We ran r²SCAN on tetragonal Ti2Be2Ga [P4/mbm] and found that its G-modulus is 110 GPa and its Young's modulus of elasticity is 258 GPa. When orthorhombic calcium metaniobate (CaNb2O6) [Pbcn] is calculated with PBEsol, the G-modulus is 51 GPa and the Young's modulus of elasticity is 130 GPa. When Ag2MgSiTe4 [I-4] is calculated with r2SCAN+rVV10, the G-modulus is 14 GPa and the Young's modulus of elasticity is 37 GPa. We ran r²SCAN on tetragonal BaAgO2 [P4/mmm] and found that its G-modulus is 51 GPa and its Young's modulus of elasticity is 129 GPa. When orthorhombic ytterbium(II) bromide (YbBr2) [Pbcn] is calculated with r²SCAN, the G-modulus is 11 GPa and the Young's modulus of elasticity is 29 GPa. When orthorhombic PrCrB4 [Pbam] is calculated with r²SCAN, the G-modulus is 181 GPa and the Young's modulus of elasticity is 410 GPa. When orthorhombic Ba2ZnS3 [Pnma] is calculated with r²SCAN, the G-modulus is 27 GPa and the Young's modulus of elasticity is 68 GPa. When orthorhombic Ti3ZnO [Cmcm] is calculated with r²SCAN, the G-modulus is 98 GPa and the Young's modulus of elasticity is 243 GPa. When orthorhombic BaY2Se4 [Pnma] is calculated with r2SCAN+rVV10, the G-modulus is 30 GPa and the Young's modulus of elasticity is 77 GPa. We ran r2SCAN+U on CuMg14HgO16 [Pmmm] and found that its G-modulus is 107 GPa and its Young's modulus of elasticity is 264 GPa. We ran r2SCAN+rVV10 on tetragonal Nd2MgSb4 [P-4m2] and found that its G-modulus is 32 GPa and its Young's modulus of elasticity is 81 GPa. We ran r2SCAN+rVV10 on orthorhombic Pd2Au3In3 [Pbam] and found that its G-modulus is 25 GPa and its Young's modulus of elasticity is 72 GPa. We ran r²SCAN on tetragonal yttrium pyrogermanate and found that its G-modulus is 61 GPa and its Young's modulus of elasticity is 160.5 GPa. When monoclinic Zr2Mo2C3 [C2/m] is calculated with r²SCAN, the G-modulus is 115.2 GPa and the Young's modulus of elasticity is 294 GPa. We ran PBEsol on monoclinic SrMg9Al3 [C2/m] and found that its G-modulus is 26 GPa and its Young's modulus of elasticity is 65 GPa. We ran r²SCAN on rutile-type vanadium(II) fluoride and found that its G-modulus is 28 GPa and its Young's modulus of elasticity is 77 GPa. When orthorhombic YGe2 [Cmcm] is calculated with r²SCAN, the G-modulus is 50 GPa and the Young's modulus of elasticity is 124 GPa. We ran r²SCAN on orthorhombic Bi24V2O41 [P222] and found that its G-modulus is 28 GPa and its Young's modulus of elasticity is 73 GPa. We ran r²SCAN on monoclinic Ra4Al2O7 [P21/c] and found that its G-modulus is 29 GPa and its Young's modulus of elasticity is 75 GPa. We ran r²SCAN on orthorhombic Ca3Pr3Si4 [Amm2] and found that its G-modulus is 43 GPa and its Young's modulus of elasticity is 103 GPa. We ran r2SCAN+rVV10 on rock salt lithium bromide and found that its G-modulus is 20 GPa and its Young's modulus of elasticity is 49 GPa. Measurements on it find a shear modulus of 15.02 GPa (NaCl structure, polycrystal, 298 K, Voigt-Reuss-Hill average of single-crystal constants, from single-crystal elastic constants) and a Young's modulus of 37.67 GPa (NaCl structure, polycrystal, 298 K, Voigt-Reuss-Hill average of single-crystal constants, from single-crystal elastic constants). We ran r²SCAN on trigonal silver aluminum sulfide (AgAlS2) [P3m1] and found that its G-modulus is 33 GPa and its Young's modulus of elasticity is 88 GPa. When tetragonal gadolinium vanadate (GdVO4) [I41/amd] is calculated with r2SCAN+U, the G-modulus is 49 GPa and the Young's modulus of elasticity is 130 GPa. When tetragonal calcium lanthanum sulfide (CaLa2S4) [I-42d] is calculated with r2SCAN+rVV10, the G-modulus is 38 GPa and the Young's modulus of elasticity is 98 GPa. When CaLa2S4 (cubic Th3P4 type, I-43d) is measured, the Young's modulus is 96 GPa (ceramic).